Simulation summary

When an O atom (bonded to 3 In and 1 Zn; 2.53 Å from the defect) at an O vacancy holding one H (charge -1; as H on metal; the missing O was bonded to 3 In and 1 Ga; nearest metals Ga at 1.5 Å, Zn at 1.9 Å, Ga at 2.2 Å, Zn at 3.2 Å and Ga at 3.3 Å) in am-InGaZnO₄ is calculated with LAK on r²SCAN geometries (remark: such values missed their lab check; a learned potential made the glass; metals trap two of the electrons, and in HSE06 such forms are almost never as stable as charge +1), the ¹⁷O quadrupole coupling constant (C_Q) is 2.92 MHz.
When an O atom (bonded to 3 In at 2.10 to 2.14 Å) (the lower in coupling of 2 such) in amorphous InGaZnO_x (In/Ga/Zn molar ratio 3/1/1) (defect-free quenched configuration #3) is calculated with LAK on r²SCAN geometries (remark: such values missed their lab check; a learned potential made the glass), the ¹⁷O quadrupole coupling constant (C_Q) is 3.78 MHz.